DD-PBE0 on HSE06 geometries predicts that a Ca atom occupying a Hf lattice site (Ca$_{Hf}$) in monoclinic hafnium(IV) oxide (charge -1, spin 1/2, about C1 symmetry, nucleus: Hf with 7 O at 2.05 to 2.24 Å, 3.84 Å from the atom with the most spin) (remark: this charge is never the stable one) has a net unpaired spin inside the atomic Voronoi polyhedron of -0.001 electrons.